First-principles data

At the ωB97M-V/SMD//B3LYP-D4 level, the third intermediate in the aqueous cleavage of the Ge-N bond of GeF3-NH2 (a cluster model of the oxidised surface of a nitride of Ge) by HF with H3O⁺ (3 further explicit waters, etchant at 1 mol/L, its parts already together, associative path; at this point: adduct) shows a WBI of the Ge–N bond to the leaving group of 0.51, a central Ge atomic charge (IAO) of 1.86 e, a leaving-nitrogen IAO charge of -0.74 e and a WBI of the newly formed Ge–O bond of 0.41.

At the ωB97M-V/SMD//B3LYP-D4 level, the second transition state in the aqueous cleavage of the Ge-N bond of GeF3-NH2 (a cluster model of the oxidised surface of a nitride of Ge) by H2O2 (keeping its O-O bond) (3 further explicit waters, etchant at 1 mol/L, associative path; at this point: H transfer) shows a WBI of the Ge–N bond to the leaving group of 0.85, a central Ge atomic charge (IAO) of 1.83 e and a leaving-nitrogen IAO charge of -0.95 e.